Relaxed structures from a DFT study of an adlayer of atomic B on Ir(100)

They can include metastable forms and reference structures, such as a clean host or a free molecule. Learned potentials proposed many of the starting structures, and made any amorphous part.

A slab (B9Ir80), relaxed in rev-vdW-DF2 with the first 48 atoms held:
89
Lattice="10.9144 0 0 0 10.9144 0 0 0 22.5" pbc="T T F"
Ir 0 0 6
Ir 2.729 0 6
Ir 5.457 0 6
Ir 8.186 0 6
Ir 0 2.729 6
Ir 2.729 2.729 6
Ir 5.457 2.729 6
Ir 8.186 2.729 6
Ir 0 5.457 6
Ir 2.729 5.457 6
Ir 5.457 5.457 6
Ir 8.186 5.457 6
Ir 0 8.186 6
Ir 2.729 8.186 6
Ir 5.457 8.186 6
Ir 8.186 8.186 6
Ir 1.364 1.364 7.929
Ir 4.093 1.364 7.929
Ir 6.822 1.364 7.929
Ir 9.55 1.364 7.929
Ir 1.364 4.093 7.929
Ir 4.093 4.093 7.929
Ir 6.822 4.093 7.929
Ir 9.55 4.093 7.929
Ir 1.364 6.822 7.929
Ir 4.093 6.822 7.929
Ir 6.822 6.822 7.929
Ir 9.55 6.822 7.929
Ir 1.364 9.55 7.929
Ir 4.093 9.55 7.929
Ir 6.822 9.55 7.929
Ir 9.55 9.55 7.929
Ir 0 0 9.859
Ir 2.729 0 9.859
Ir 5.457 0 9.859
Ir 8.186 0 9.859
Ir 0 2.729 9.859
Ir 2.729 2.729 9.859
Ir 5.457 2.729 9.859
Ir 8.186 2.729 9.859
Ir 0 5.457 9.859
Ir 2.729 5.457 9.859
Ir 5.457 5.457 9.859
Ir 8.186 5.457 9.859
Ir 0 8.186 9.859
Ir 2.729 8.186 9.859
Ir 5.457 8.186 9.859
Ir 8.186 8.186 9.859
Ir 1.364 4.093 11.739
Ir 6.821 4.093 11.749
Ir 1.364 1.369 11.776
Ir 4.091 1.366 11.762
Ir 6.822 1.364 11.795
Ir 9.552 1.366 11.762
Ir 4.093 4.093 11.8
Ir 9.55 4.093 11.8
Ir 1.364 6.817 11.776
Ir 4.091 6.82 11.762
Ir 6.822 6.822 11.795
Ir 9.552 6.82 11.762
Ir 1.364 9.55 11.775
Ir 4.085 9.55 11.781
Ir 6.821 9.55 11.767
Ir 9.558 9.55 11.781
Ir 0.012 2.745 13.732
Ir 2.717 2.745 13.732
Ir 5.46 2.731 13.736
Ir 8.183 2.731 13.736
Ir 0.012 5.441 13.732
Ir 2.717 5.441 13.732
Ir 5.46 5.455 13.736
Ir 8.183 5.454 13.736
Ir 0.05 0.042 13.771
Ir 2.679 0.042 13.77
Ir 5.474 0.027 13.846
Ir 8.169 0.027 13.845
Ir 0.05 8.144 13.771
Ir 2.679 8.144 13.77
Ir 5.474 8.158 13.846
Ir 8.169 8.159 13.846
B 4.007 9.55 14.407
B 9.635 9.55 14.408
B 4.067 1.437 14.568
B 9.576 1.437 14.568
B 1.365 4.093 14.588
B 6.822 4.093 14.566
B 4.067 6.75 14.568
B 9.576 6.75 14.568
B 6.822 9.55 14.644

A slab (B9Ir80), relaxed in rev-vdW-DF2 with the first 48 atoms held:
89
Lattice="10.9144 0 0 0 10.9144 0 0 0 22.5" pbc="T T F"
Ir 0 0 6
Ir 2.729 0 6
Ir 5.457 0 6
Ir 8.186 0 6
Ir 0 2.729 6
Ir 2.729 2.729 6
Ir 5.457 2.729 6
Ir 8.186 2.729 6
Ir 0 5.457 6
Ir 2.729 5.457 6
Ir 5.457 5.457 6
Ir 8.186 5.457 6
Ir 0 8.186 6
Ir 2.729 8.186 6
Ir 5.457 8.186 6
Ir 8.186 8.186 6
Ir 1.364 1.364 7.929
Ir 4.093 1.364 7.929
Ir 6.822 1.364 7.929
Ir 9.55 1.364 7.929
Ir 1.364 4.093 7.929
Ir 4.093 4.093 7.929
Ir 6.822 4.093 7.929
Ir 9.55 4.093 7.929
Ir 1.364 6.822 7.929
Ir 4.093 6.822 7.929
Ir 6.822 6.822 7.929
Ir 9.55 6.822 7.929
Ir 1.364 9.55 7.929
Ir 4.093 9.55 7.929
Ir 6.822 9.55 7.929
Ir 9.55 9.55 7.929
Ir 0 0 9.859
Ir 2.729 0 9.859
Ir 5.457 0 9.859
Ir 8.186 0 9.859
Ir 0 2.729 9.859
Ir 2.729 2.729 9.859
Ir 5.457 2.729 9.859
Ir 8.186 2.729 9.859
Ir 0 5.457 9.859
Ir 2.729 5.457 9.859
Ir 5.457 5.457 9.859
Ir 8.186 5.457 9.859
Ir 0 8.186 9.859
Ir 2.729 8.186 9.859
Ir 5.457 8.186 9.859
Ir 8.186 8.186 9.859
Ir 1.371 1.372 11.767
Ir 4.09 1.366 11.78
Ir 6.822 1.365 11.757
Ir 9.549 1.369 11.788
Ir 1.368 4.093 11.802
Ir 4.095 4.093 11.762
Ir 6.813 4.093 11.777
Ir 9.551 4.093 11.756
Ir 1.371 6.814 11.767
Ir 4.09 6.82 11.78
Ir 6.822 6.821 11.757
Ir 9.549 6.817 11.788
Ir 1.368 9.55 11.77
Ir 4.094 9.55 11.753
Ir 6.822 9.55 11.798
Ir 9.55 9.55 11.76
Ir 8.187 0.007 13.74
Ir 10.91 2.734 13.748
Ir 2.753 2.756 13.682
Ir 2.753 5.43 13.682
Ir 10.91 5.452 13.748
Ir 5.457 8.192 13.739
Ir 8.187 8.179 13.74
Ir 5.457 10.908 13.739
Ir 2.78 0.044 13.847
Ir 10.883 0.045 13.838
Ir 5.402 2.693 13.767
Ir 8.209 2.71 13.841
Ir 5.402 5.493 13.767
Ir 8.209 5.476 13.841
Ir 2.78 8.142 13.848
Ir 10.883 8.141 13.838
B 1.371 9.55 14.332
B 6.742 4.093 14.396
B 6.801 1.313 14.572
B 1.398 1.472 14.574
B 9.618 4.093 14.62
B 1.398 6.714 14.574
B 6.801 6.873 14.572
B 4.174 9.55 14.622
B 9.476 9.55 14.596

A slab (B9Ir80), relaxed in rev-vdW-DF2 with the first 48 atoms held:
89
Lattice="10.9144 0 0 0 10.9144 0 0 0 22.5" pbc="T T F"
Ir 0 0 6
Ir 2.729 0 6
Ir 5.457 0 6
Ir 8.186 0 6
Ir 0 2.729 6
Ir 2.729 2.729 6
Ir 5.457 2.729 6
Ir 8.186 2.729 6
Ir 0 5.457 6
Ir 2.729 5.457 6
Ir 5.457 5.457 6
Ir 8.186 5.457 6
Ir 0 8.186 6
Ir 2.729 8.186 6
Ir 5.457 8.186 6
Ir 8.186 8.186 6
Ir 1.364 1.364 7.929
Ir 4.093 1.364 7.929
Ir 6.822 1.364 7.929
Ir 9.55 1.364 7.929
Ir 1.364 4.093 7.929
Ir 4.093 4.093 7.929
Ir 6.822 4.093 7.929
Ir 9.55 4.093 7.929
Ir 1.364 6.822 7.929
Ir 4.093 6.822 7.929
Ir 6.822 6.822 7.929
Ir 9.55 6.822 7.929
Ir 1.364 9.55 7.929
Ir 4.093 9.55 7.929
Ir 6.822 9.55 7.929
Ir 9.55 9.55 7.929
Ir 0 0 9.859
Ir 2.729 0 9.859
Ir 5.457 0 9.859
Ir 8.186 0 9.859
Ir 0 2.729 9.859
Ir 2.729 2.729 9.859
Ir 5.457 2.729 9.859
Ir 8.186 2.729 9.859
Ir 0 5.457 9.859
Ir 2.729 5.457 9.859
Ir 5.457 5.457 9.859
Ir 8.186 5.457 9.859
Ir 0 8.186 9.859
Ir 2.729 8.186 9.859
Ir 5.457 8.186 9.859
Ir 8.186 8.186 9.859
Ir 6.822 9.547 11.739
Ir 1.364 1.368 11.767
Ir 4.097 1.362 11.769
Ir 6.821 1.364 11.782
Ir 9.546 1.362 11.769
Ir 1.364 4.095 11.779
Ir 4.096 4.097 11.777
Ir 6.822 4.097 11.766
Ir 9.547 4.097 11.777
Ir 1.364 6.822 11.786
Ir 4.094 6.816 11.763
Ir 6.822 6.825 11.777
Ir 9.549 6.816 11.763
Ir 4.095 9.547 11.794
Ir 9.548 9.547 11.794
Ir 1.364 9.551 11.757
Ir 0.001 8.182 13.736
Ir 2.728 8.182 13.736
Ir 5.466 8.193 13.73
Ir 8.177 8.193 13.73
Ir 5.475 10.895 13.733
Ir 8.168 10.895 13.733
Ir 0.005 2.735 13.828
Ir 2.724 2.735 13.828
Ir 5.503 2.736 13.769
Ir 8.14 2.736 13.769
Ir 0.033 5.457 13.769
Ir 2.696 5.457 13.769
Ir 5.509 5.483 13.771
Ir 8.134 5.483 13.771
Ir 2.739 10.883 13.846
Ir 10.904 10.883 13.846
B 4.182 1.332 14.529
B 9.46 1.332 14.529
B 4.132 4.132 14.505
B 9.511 4.132 14.505
B 4.099 6.851 14.523
B 9.544 6.851 14.523
B 1.364 1.371 14.568
B 1.364 9.457 14.618
B 6.821 9.532 14.593

A slab (B12Ir80), relaxed in rev-vdW-DF2 with the first 48 atoms held:
92
Lattice="10.9144 0 0 0 10.9144 0 0 0 22.5" pbc="T T F"
Ir 0 0 6
Ir 2.729 0 6
Ir 5.457 0 6
Ir 8.186 0 6
Ir 0 2.729 6
Ir 2.729 2.729 6
Ir 5.457 2.729 6
Ir 8.186 2.729 6
Ir 0 5.457 6
Ir 2.729 5.457 6
Ir 5.457 5.457 6
Ir 8.186 5.457 6
Ir 0 8.186 6
Ir 2.729 8.186 6
Ir 5.457 8.186 6
Ir 8.186 8.186 6
Ir 1.364 1.364 7.929
Ir 4.093 1.364 7.929
Ir 6.822 1.364 7.929
Ir 9.55 1.364 7.929
Ir 1.364 4.093 7.929
Ir 4.093 4.093 7.929
Ir 6.822 4.093 7.929
Ir 9.55 4.093 7.929
Ir 1.364 6.822 7.929
Ir 4.093 6.822 7.929
Ir 6.822 6.822 7.929
Ir 9.55 6.822 7.929
Ir 1.364 9.55 7.929
Ir 4.093 9.55 7.929
Ir 6.822 9.55 7.929
Ir 9.55 9.55 7.929
Ir 0 0 9.859
Ir 2.729 0 9.859
Ir 5.457 0 9.859
Ir 8.186 0 9.859
Ir 0 2.729 9.859
Ir 2.729 2.729 9.859
Ir 5.457 2.729 9.859
Ir 8.186 2.729 9.859
Ir 0 5.457 9.859
Ir 2.729 5.457 9.859
Ir 5.457 5.457 9.859
Ir 8.186 5.457 9.859
Ir 0 8.186 9.859
Ir 2.729 8.186 9.859
Ir 5.457 8.186 9.859
Ir 8.186 8.186 9.859
Ir 1.364 1.371 11.758
Ir 4.093 1.358 11.758
Ir 6.822 1.371 11.758
Ir 9.55 1.358 11.758
Ir 1.364 4.093 11.773
Ir 4.093 4.093 11.754
Ir 6.822 4.093 11.773
Ir 9.55 4.093 11.754
Ir 1.364 6.815 11.758
Ir 4.093 6.828 11.758
Ir 6.822 6.815 11.758
Ir 9.55 6.828 11.758
Ir 1.364 9.55 11.754
Ir 4.093 9.55 11.773
Ir 6.822 9.55 11.754
Ir 9.55 9.55 11.773
Ir 0.006 2.756 13.832
Ir 2.723 2.756 13.831
Ir 5.463 2.755 13.831
Ir 8.18 2.756 13.831
Ir 0.006 5.43 13.831
Ir 2.723 5.43 13.831
Ir 5.463 5.43 13.831
Ir 8.18 5.43 13.831
Ir 2.734 8.213 13.831
Ir 5.452 8.213 13.831
Ir 8.192 8.213 13.831
Ir 10.909 8.213 13.831
Ir 2.735 10.887 13.831
Ir 5.452 10.888 13.831
Ir 8.192 10.887 13.832
Ir 10.909 10.887 13.831
B 1.365 1.391 14.55
B 6.822 1.391 14.55
B 1.364 6.795 14.55
B 4.093 6.848 14.55
B 9.55 6.848 14.55
B 4.093 1.338 14.55
B 9.55 1.338 14.55
B 6.822 6.795 14.55
B 4.093 4.093 14.677
B 9.55 4.093 14.677
B 1.364 9.55 14.677
B 6.822 9.55 14.677

A slab (B12Ir80), relaxed in rev-vdW-DF2 with the first 48 atoms held:
92
Lattice="10.9144 0 0 0 10.9144 0 0 0 22.5" pbc="T T F"
Ir 0 0 6
Ir 2.729 0 6
Ir 5.457 0 6
Ir 8.186 0 6
Ir 0 2.729 6
Ir 2.729 2.729 6
Ir 5.457 2.729 6
Ir 8.186 2.729 6
Ir 0 5.457 6
Ir 2.729 5.457 6
Ir 5.457 5.457 6
Ir 8.186 5.457 6
Ir 0 8.186 6
Ir 2.729 8.186 6
Ir 5.457 8.186 6
Ir 8.186 8.186 6
Ir 1.364 1.364 7.929
Ir 4.093 1.364 7.929
Ir 6.822 1.364 7.929
Ir 9.55 1.364 7.929
Ir 1.364 4.093 7.929
Ir 4.093 4.093 7.929
Ir 6.822 4.093 7.929
Ir 9.55 4.093 7.929
Ir 1.364 6.822 7.929
Ir 4.093 6.822 7.929
Ir 6.822 6.822 7.929
Ir 9.55 6.822 7.929
Ir 1.364 9.55 7.929
Ir 4.093 9.55 7.929
Ir 6.822 9.55 7.929
Ir 9.55 9.55 7.929
Ir 0 0 9.859
Ir 2.729 0 9.859
Ir 5.457 0 9.859
Ir 8.186 0 9.859
Ir 0 2.729 9.859
Ir 2.729 2.729 9.859
Ir 5.457 2.729 9.859
Ir 8.186 2.729 9.859
Ir 0 5.457 9.859
Ir 2.729 5.457 9.859
Ir 5.457 5.457 9.859
Ir 8.186 5.457 9.859
Ir 0 8.186 9.859
Ir 2.729 8.186 9.859
Ir 5.457 8.186 9.859
Ir 8.186 8.186 9.859
Ir 1.364 1.364 11.753
Ir 4.093 1.364 11.76
Ir 6.821 1.364 11.753
Ir 9.55 1.364 11.76
Ir 1.364 4.093 11.769
Ir 4.093 4.093 11.753
Ir 6.822 4.093 11.769
Ir 9.55 4.093 11.753
Ir 1.364 6.822 11.753
Ir 4.093 6.822 11.761
Ir 6.822 6.822 11.753
Ir 9.55 6.821 11.76
Ir 1.364 9.55 11.769
Ir 4.093 9.55 11.753
Ir 6.822 9.55 11.769
Ir 9.55 9.55 11.753
Ir 0.032 2.762 13.834
Ir 2.695 2.761 13.834
Ir 5.489 2.762 13.834
Ir 8.152 2.761 13.833
Ir 0.033 5.425 13.834
Ir 2.696 5.424 13.834
Ir 5.49 5.425 13.833
Ir 8.153 5.424 13.834
Ir 0.033 8.219 13.834
Ir 2.696 8.219 13.834
Ir 5.49 8.219 13.834
Ir 8.153 8.218 13.834
Ir 0.033 10.882 13.833
Ir 2.696 10.882 13.834
Ir 5.491 10.882 13.834
Ir 8.154 10.881 13.834
B 4.093 1.365 14.386
B 9.55 1.364 14.384
B 4.093 6.822 14.385
B 9.55 6.822 14.385
B 1.365 1.365 14.651
B 6.821 1.364 14.652
B 4.092 4.093 14.652
B 9.55 4.093 14.652
B 1.364 6.821 14.652
B 6.822 6.821 14.652
B 9.55 9.55 14.652
B 4.093 9.55 14.652

A slab (B12Ir80), relaxed in rev-vdW-DF2 with the first 48 atoms held:
92
Lattice="10.9144 0 0 0 10.9144 0 0 0 22.5" pbc="T T F"
Ir 0 0 6
Ir 2.729 0 6
Ir 5.457 0 6
Ir 8.186 0 6
Ir 0 2.729 6
Ir 2.729 2.729 6
Ir 5.457 2.729 6
Ir 8.186 2.729 6
Ir 0 5.457 6
Ir 2.729 5.457 6
Ir 5.457 5.457 6
Ir 8.186 5.457 6
Ir 0 8.186 6
Ir 2.729 8.186 6
Ir 5.457 8.186 6
Ir 8.186 8.186 6
Ir 1.364 1.364 7.929
Ir 4.093 1.364 7.929
Ir 6.822 1.364 7.929
Ir 9.55 1.364 7.929
Ir 1.364 4.093 7.929
Ir 4.093 4.093 7.929
Ir 6.822 4.093 7.929
Ir 9.55 4.093 7.929
Ir 1.364 6.822 7.929
Ir 4.093 6.822 7.929
Ir 6.822 6.822 7.929
Ir 9.55 6.822 7.929
Ir 1.364 9.55 7.929
Ir 4.093 9.55 7.929
Ir 6.822 9.55 7.929
Ir 9.55 9.55 7.929
Ir 0 0 9.859
Ir 2.729 0 9.859
Ir 5.457 0 9.859
Ir 8.186 0 9.859
Ir 0 2.729 9.859
Ir 2.729 2.729 9.859
Ir 5.457 2.729 9.859
Ir 8.186 2.729 9.859
Ir 0 5.457 9.859
Ir 2.729 5.457 9.859
Ir 5.457 5.457 9.859
Ir 8.186 5.457 9.859
Ir 0 8.186 9.859
Ir 2.729 8.186 9.859
Ir 5.457 8.186 9.859
Ir 8.186 8.186 9.859
Ir 6.822 4.09 11.745
Ir 1.364 1.359 11.76
Ir 4.096 1.372 11.761
Ir 6.821 1.358 11.767
Ir 9.547 1.372 11.761
Ir 1.364 4.095 11.754
Ir 4.09 4.096 11.777
Ir 9.553 4.096 11.777
Ir 1.364 6.822 11.756
Ir 4.094 6.819 11.752
Ir 6.822 6.823 11.784
Ir 9.549 6.819 11.752
Ir 1.364 9.545 11.774
Ir 6.821 9.545 11.763
Ir 4.091 9.552 11.76
Ir 9.552 9.552 11.76
Ir 5.46 5.458 13.73
Ir 8.182 5.458 13.73
Ir 2.731 2.761 13.836
Ir 5.443 2.778 13.838
Ir 8.201 2.778 13.839
Ir 10.912 2.761 13.835
Ir 2.742 5.433 13.843
Ir 10.901 5.433 13.843
Ir 0.004 8.173 13.816
Ir 2.724 8.173 13.817
Ir 5.461 8.176 13.845
Ir 8.182 8.176 13.845
Ir 2.732 10.896 13.822
Ir 10.912 10.896 13.823
Ir 5.459 10.906 13.919
Ir 8.184 10.906 13.917
B 1.365 1.339 14.551
B 4.072 1.429 14.602
B 6.822 1.441 14.551
B 9.571 1.429 14.602
B 6.821 4.2 14.63
B 4.155 6.745 14.603
B 9.488 6.745 14.604
B 1.364 6.827 14.571
B 4.032 9.511 14.634
B 9.611 9.511 14.634
B 1.364 4.106 14.678
B 6.822 9.459 14.682

A slab (B12Ir80), relaxed in rev-vdW-DF2 with the first 48 atoms held:
92
Lattice="10.9144 0 0 0 10.9144 0 0 0 22.5" pbc="T T F"
Ir 0 0 6
Ir 2.729 0 6
Ir 5.457 0 6
Ir 8.186 0 6
Ir 0 2.729 6
Ir 2.729 2.729 6
Ir 5.457 2.729 6
Ir 8.186 2.729 6
Ir 0 5.457 6
Ir 2.729 5.457 6
Ir 5.457 5.457 6
Ir 8.186 5.457 6
Ir 0 8.186 6
Ir 2.729 8.186 6
Ir 5.457 8.186 6
Ir 8.186 8.186 6
Ir 1.364 1.364 7.929
Ir 4.093 1.364 7.929
Ir 6.822 1.364 7.929
Ir 9.55 1.364 7.929
Ir 1.364 4.093 7.929
Ir 4.093 4.093 7.929
Ir 6.822 4.093 7.929
Ir 9.55 4.093 7.929
Ir 1.364 6.822 7.929
Ir 4.093 6.822 7.929
Ir 6.822 6.822 7.929
Ir 9.55 6.822 7.929
Ir 1.364 9.55 7.929
Ir 4.093 9.55 7.929
Ir 6.822 9.55 7.929
Ir 9.55 9.55 7.929
Ir 0 0 9.859
Ir 2.729 0 9.859
Ir 5.457 0 9.859
Ir 8.186 0 9.859
Ir 0 2.729 9.859
Ir 2.729 2.729 9.859
Ir 5.457 2.729 9.859
Ir 8.186 2.729 9.859
Ir 0 5.457 9.859
Ir 2.729 5.457 9.859
Ir 5.457 5.457 9.859
Ir 8.186 5.457 9.859
Ir 0 8.186 9.859
Ir 2.729 8.186 9.859
Ir 5.457 8.186 9.859
Ir 8.186 8.186 9.859
Ir 9.544 9.554 11.749
Ir 1.375 1.363 11.769
Ir 4.089 1.381 11.785
Ir 6.823 1.358 11.752
Ir 9.557 1.368 11.784
Ir 1.383 4.106 11.762
Ir 4.094 4.096 11.795
Ir 6.808 4.09 11.771
Ir 9.555 4.102 11.768
Ir 1.365 6.818 11.8
Ir 4.103 6.834 11.787
Ir 6.81 6.815 11.767
Ir 9.564 6.825 11.797
Ir 1.366 9.534 11.78
Ir 4.081 9.537 11.776
Ir 6.805 9.544 11.773
B 2.778 5.497 12.745
Ir 5.412 0.01 13.757
Ir 8.209 0.016 13.837
Ir 10.901 0.025 13.838
Ir 5.438 2.686 13.849
Ir 8.224 2.703 13.839
Ir 10.901 2.706 13.81
Ir 8.186 5.501 13.826
Ir 2.745 8.085 13.843
Ir 5.378 8.158 13.785
Ir 8.183 8.179 13.836
Ir 10.867 8.196 13.848
Ir 2.789 10.901 13.777
Ir 2.816 2.675 13.945
B 1.469 4.21 13.901
Ir 5.312 5.467 13.942
Ir 10.851 5.554 13.953
B 6.801 4.118 14.373
B 1.451 9.536 14.441
B 6.733 9.547 14.454
B 1.393 1.342 14.62
B 6.808 1.329 14.617
B 6.763 6.835 14.595
B 9.56 4.09 14.656
B 9.539 9.565 14.664
Ir 2.74 5.485 14.801
B 4.204 3.947 14.92
B 1.263 6.977 14.86

A slab (B16Ir80), relaxed in rev-vdW-DF2 with the first 48 atoms held:
96
Lattice="10.9144 0 0 0 10.9144 0 0 0 22.5" pbc="T T F"
Ir 0 0 6
Ir 2.729 0 6
Ir 5.457 0 6
Ir 8.186 0 6
Ir 0 2.729 6
Ir 2.729 2.729 6
Ir 5.457 2.729 6
Ir 8.186 2.729 6
Ir 0 5.457 6
Ir 2.729 5.457 6
Ir 5.457 5.457 6
Ir 8.186 5.457 6
Ir 0 8.186 6
Ir 2.729 8.186 6
Ir 5.457 8.186 6
Ir 8.186 8.186 6
Ir 1.364 1.364 7.929
Ir 4.093 1.364 7.929
Ir 6.822 1.364 7.929
Ir 9.55 1.364 7.929
Ir 1.364 4.093 7.929
Ir 4.093 4.093 7.929
Ir 6.822 4.093 7.929
Ir 9.55 4.093 7.929
Ir 1.364 6.822 7.929
Ir 4.093 6.822 7.929
Ir 6.822 6.822 7.929
Ir 9.55 6.822 7.929
Ir 1.364 9.55 7.929
Ir 4.093 9.55 7.929
Ir 6.822 9.55 7.929
Ir 9.55 9.55 7.929
Ir 0 0 9.859
Ir 2.729 0 9.859
Ir 5.457 0 9.859
Ir 8.186 0 9.859
Ir 0 2.729 9.859
Ir 2.729 2.729 9.859
Ir 5.457 2.729 9.859
Ir 8.186 2.729 9.859
Ir 0 5.457 9.859
Ir 2.729 5.457 9.859
Ir 5.457 5.457 9.859
Ir 8.186 5.457 9.859
Ir 0 8.186 9.859
Ir 2.729 8.186 9.859
Ir 5.457 8.186 9.859
Ir 8.186 8.186 9.859
Ir 6.84 1.332 11.794
Ir 1.343 1.386 11.79
Ir 4.088 1.381 11.818
Ir 4.028 4.086 11.774
Ir 6.812 4.091 11.781
Ir 9.547 4.098 11.758
Ir 1.356 6.835 11.787
Ir 4.088 6.818 11.778
Ir 9.599 6.822 11.785
Ir 1.343 9.545 11.84
Ir 4.14 9.532 11.794
Ir 6.86 9.548 11.808
Ir 9.567 9.557 11.821
Ir 9.548 1.361 11.856
Ir 1.323 4.117 11.869
Ir 6.839 6.829 11.869
B 8.206 0.022 12.848
B 10.853 2.734 12.823
B 2.71 5.507 12.804
B 8.245 8.169 12.811
Ir 2.727 0.007 13.756
Ir 5.232 5.424 13.835
Ir 0.005 0.007 13.896
Ir 5.434 2.693 13.856
B 6.96 4.254 13.941
Ir 8.594 5.525 13.864
Ir 2.697 8.149 13.93
Ir 10.909 8.094 13.893
Ir 5.559 10.89 13.912
Ir 2.653 2.74 13.975
B 1.021 4.188 13.966
Ir 5.51 8.133 14.013
Ir 8.31 2.655 14.053
B 6.904 6.465 14.46
B 4.034 9.629 14.577
Ir 8.271 0.045 14.892
B 1.481 1.168 14.861
B 6.749 1.521 14.866
Ir 10.89 2.632 14.875
B 4.113 3.856 14.89
Ir 2.727 5.462 14.903
B 4.129 6.946 14.895
Ir 8.269 8.097 14.854
B 6.825 9.526 14.909
Ir 10.897 5.513 15.032
B 9.879 9.525 14.953
B 1.283 7.107 15.101
B 9.347 4.067 15.16

A slab (B16Ir80), relaxed in rev-vdW-DF2 with the first 48 atoms held:
96
Lattice="10.9144 0 0 0 10.9144 0 0 0 22.5" pbc="T T F"
Ir 0 0 6
Ir 2.729 0 6
Ir 5.457 0 6
Ir 8.186 0 6
Ir 0 2.729 6
Ir 2.729 2.729 6
Ir 5.457 2.729 6
Ir 8.186 2.729 6
Ir 0 5.457 6
Ir 2.729 5.457 6
Ir 5.457 5.457 6
Ir 8.186 5.457 6
Ir 0 8.186 6
Ir 2.729 8.186 6
Ir 5.457 8.186 6
Ir 8.186 8.186 6
Ir 1.364 1.364 7.929
Ir 4.093 1.364 7.929
Ir 6.822 1.364 7.929
Ir 9.55 1.364 7.929
Ir 1.364 4.093 7.929
Ir 4.093 4.093 7.929
Ir 6.822 4.093 7.929
Ir 9.55 4.093 7.929
Ir 1.364 6.822 7.929
Ir 4.093 6.822 7.929
Ir 6.822 6.822 7.929
Ir 9.55 6.822 7.929
Ir 1.364 9.55 7.929
Ir 4.093 9.55 7.929
Ir 6.822 9.55 7.929
Ir 9.55 9.55 7.929
Ir 0 0 9.859
Ir 2.729 0 9.859
Ir 5.457 0 9.859
Ir 8.186 0 9.859
Ir 0 2.729 9.859
Ir 2.729 2.729 9.859
Ir 5.457 2.729 9.859
Ir 8.186 2.729 9.859
Ir 0 5.457 9.859
Ir 2.729 5.457 9.859
Ir 5.457 5.457 9.859
Ir 8.186 5.457 9.859
Ir 0 8.186 9.859
Ir 2.729 8.186 9.859
Ir 5.457 8.186 9.859
Ir 8.186 8.186 9.859
Ir 6.847 1.334 11.784
Ir 1.362 1.373 11.786
Ir 4.1 1.368 11.803
Ir 9.558 1.352 11.828
Ir 1.345 4.089 11.847
Ir 4.056 4.075 11.794
Ir 6.809 4.096 11.772
Ir 9.56 4.103 11.828
Ir 1.343 6.818 11.818
Ir 4.107 6.813 11.799
Ir 9.566 6.833 11.801
Ir 6.807 6.863 11.799
Ir 4.128 9.527 11.786
Ir 1.337 9.554 11.831
Ir 6.849 9.558 11.812
Ir 9.542 9.571 11.816
B 2.734 5.463 12.714
B 10.911 2.714 12.78
B 8.204 8.16 12.827
B 8.204 0.025 12.867
Ir 2.731 0.028 13.758
Ir 8.285 2.52 13.939
Ir 5.401 2.671 13.859
B 6.962 4.068 13.949
Ir 8.287 5.655 13.873
Ir 2.711 8.154 13.908
Ir 10.877 8.173 13.866
Ir 5.543 10.904 13.908
Ir 10.908 10.906 13.914
Ir 2.64 2.763 14.014
Ir 0.05 5.381 13.995
Ir 5.381 5.476 14.018
Ir 5.537 8.177 14.021
B 4.032 9.633 14.58
Ir 10.832 2.604 14.824
B 9.311 4.145 14.756
Ir 2.732 5.496 14.8
Ir 8.274 0.048 14.933
B 1.464 1.136 14.856
B 6.716 1.5 14.905
B 4.164 3.889 14.883
B 6.818 6.625 14.949
B 1.175 6.972 14.862
B 4.152 7.033 14.924
Ir 8.251 8.158 14.892
B 9.895 9.546 15.041
B 6.804 9.581 14.952
B 1.277 4.025 15.056

A slab (B16Ir80), relaxed in rev-vdW-DF2 with the first 48 atoms held:
96
Lattice="10.9144 0 0 0 10.9144 0 0 0 22.5" pbc="T T F"
Ir 0 0 6
Ir 2.729 0 6
Ir 5.457 0 6
Ir 8.186 0 6
Ir 0 2.729 6
Ir 2.729 2.729 6
Ir 5.457 2.729 6
Ir 8.186 2.729 6
Ir 0 5.457 6
Ir 2.729 5.457 6
Ir 5.457 5.457 6
Ir 8.186 5.457 6
Ir 0 8.186 6
Ir 2.729 8.186 6
Ir 5.457 8.186 6
Ir 8.186 8.186 6
Ir 1.364 1.364 7.929
Ir 4.093 1.364 7.929
Ir 6.822 1.364 7.929
Ir 9.55 1.364 7.929
Ir 1.364 4.093 7.929
Ir 4.093 4.093 7.929
Ir 6.822 4.093 7.929
Ir 9.55 4.093 7.929
Ir 1.364 6.822 7.929
Ir 4.093 6.822 7.929
Ir 6.822 6.822 7.929
Ir 9.55 6.822 7.929
Ir 1.364 9.55 7.929
Ir 4.093 9.55 7.929
Ir 6.822 9.55 7.929
Ir 9.55 9.55 7.929
Ir 0 0 9.859
Ir 2.729 0 9.859
Ir 5.457 0 9.859
Ir 8.186 0 9.859
Ir 0 2.729 9.859
Ir 2.729 2.729 9.859
Ir 5.457 2.729 9.859
Ir 8.186 2.729 9.859
Ir 0 5.457 9.859
Ir 2.729 5.457 9.859
Ir 5.457 5.457 9.859
Ir 8.186 5.457 9.859
Ir 0 8.186 9.859
Ir 2.729 8.186 9.859
Ir 5.457 8.186 9.859
Ir 8.186 8.186 9.859
Ir 6.845 1.345 11.798
Ir 1.345 1.387 11.793
Ir 4.088 1.372 11.828
Ir 9.559 1.372 11.841
Ir 4.024 4.086 11.775
Ir 6.807 4.092 11.783
Ir 9.543 4.099 11.76
Ir 1.354 6.834 11.791
Ir 4.083 6.82 11.781
Ir 9.6 6.807 11.784
Ir 1.343 9.543 11.845
Ir 4.114 9.531 11.783
Ir 9.588 9.556 11.805
Ir 1.32 4.119 11.865
Ir 6.834 6.822 11.858
Ir 6.874 9.548 11.862
B 8.249 0.053 12.836
B 10.855 2.736 12.824
B 2.709 5.506 12.807
B 8.281 8.132 12.8
Ir 2.694 10.907 13.77
Ir 5.478 0.014 13.903
Ir 10.888 0.015 13.897
Ir 5.406 2.701 13.862
Ir 5.221 5.428 13.858
Ir 8.52 5.533 13.87
Ir 10.875 8.098 13.894
Ir 2.656 8.153 13.949
Ir 8.275 2.639 14.047
Ir 2.625 2.74 13.984
B 0.998 4.186 13.959
B 6.93 4.224 13.961
Ir 5.429 8.131 13.96
B 7.084 9.537 14.047
B 6.85 6.53 14.517
B 4.018 9.626 14.618
Ir 8.271 0.05 14.887
B 1.452 1.173 14.86
B 6.71 1.481 14.869
Ir 10.857 2.64 14.874
B 4.089 3.856 14.901
Ir 2.699 5.458 14.909
B 4.095 6.937 14.915
Ir 8.269 8.086 14.852
Ir 10.857 5.515 15.002
B 9.87 9.535 14.986
B 9.304 4.075 15.141
B 1.249 7.101 15.103
